First-principles data

crystal	space group	system	method	remark	result	lab value
RbB2F7	C2, #5	-	DFT-r2SCAN	-	cell volume per atom 15.9 Å^3/atom	-
SrUO4	R-3m	temperature: 300	Boltzmann equation in r2SCAN	-	lattice thermal conductivity (κxx + κyy + κzz)/3 at 300 K (r2SCAN, BTE) 8.39 W/(m K); fractional contribution of intermode tunnelling to κph at T = 300 K from the phonon Boltzmann equation in r2SCAN 3 %	-
NH4CuMoS4	I-4, #82	-	DFT-HSE06	-	theoretical band gap 1.98 eV	-
CsTaF6	R-3, #148	-	DFT-r2SCAN	without LO-TO splitting	highest optical phonon frequency at Γ 682 cm^-1	-
Pt2CdZn	P4/mmm	pair: Cd Zn	a learned potential, in random cells that it relaxed and DFT didn't	-	ordering energy ΔE_ord from a machine-learned interatomic potential, in cells optimised with that potential and not with DFT 40 meV atom⁻¹	-
SnO2	C2/m, #12	no spin	r2SCAN+rVV10	-	ρ 5.99 g cm⁻³; cohesive energy Ec 4.82 eV per atom	SnO2 (cassiterite, P42/mnm): density 7 g/cm³ (synthetic); SnO2 (rutile, P42/mnm): cohesive energy 330 kcal/mol, or 4.77 eV per atom
Zr2PTe2	R-3m, #166	-	DFT-r2SCAN	-	total magnetic moment per atom 0.00 μ_B/atom	-
BaZnSb2	I4/mmm, #139	-	r2SCAN+rVV10	-	width of the photon-energy interval showing hyperbolic behaviour 1.14 eV; chroma 16; lightness in CIE L*a*b* colour space 62; a* 3; color coordinate b* -16; minimum principal-axis plasma energy ħω_p,min 0.72 eV	-